Calculated properties

DFT-HSE06 run on monoclinic CsC2AsH6Se2 (C2/c, No. 15) finished: calculated direct gap E_g^dir = 3.43 eV, calculated energy gap including spin-orbit interaction = 3.39 eV
DFT-HSE06 run on orthorhombic K2TeOF4 (Cmcm, No. 63) finished: calculated direct gap E_g^dir = 6.58 eV, calculated energy gap including spin-orbit interaction = 6.41 eV, calculated direct band gap with SOC = 6.53 eV
DFT-r2SCAN run on orthorhombic LaSrON (Pbcm, No. 57) finished: calculated direct gap E_g^dir = 1.36 eV
DFT-HSE06 run on trigonal Sr2BaAs2 (P-3m1, No. 164) finished: calculated direct gap E_g^dir = 2.15 eV, calculated energy gap including spin-orbit interaction = 2.02 eV
DFT-HSE06 run on rhombohedral Ca3SeO6 (R-3, No. 148) finished: calculated direct gap E_g^dir = 4.50 eV, calculated energy gap including spin-orbit interaction = 4.23 eV
DFT-HSE06 run on CuCd2InS4 (I-42m) finished: calculated direct gap E_g^dir = 1.46 eV, calculated energy gap including spin-orbit interaction = 1.45 eV
DFT-HSE06 run on monoclinic C7H7ClCuNO (P2_1/c, No. 14) finished: calculated direct gap E_g^dir = 2.56 eV, calculated energy gap including spin-orbit interaction = 2.42 eV
DFT-HSE06 run on RbLiLa2O4 (Cmcm) finished: calculated direct gap E_g^dir = 4.80 eV, calculated energy gap including spin-orbit interaction = 4.63 eV
DFT-r2SCAN run on tetragonal InSb4F13 (I-4, No. 82) finished: calculated direct gap E_g^dir = 4.42 eV, calculated energy gap including spin-orbit interaction = 4.22 eV
DFT-r2SCAN run on monoclinic ErHo2Li3Se6 (C2/m, No. 12) (remark: 4f levels left out) finished: calculated direct gap E_g^dir = 2.57 eV
r2SCAN+rVV10 run on monoclinic Ba7Sb4O (C2/m, No. 12) finished: calculated direct gap E_g^dir = 1.39 eV, calculated energy gap including spin-orbit interaction = 1.17 eV
DFT-HSE06 run on orthorhombic UBaPO2 (Cmcm, No. 63) finished: calculated direct gap E_g^dir = 1.33 eV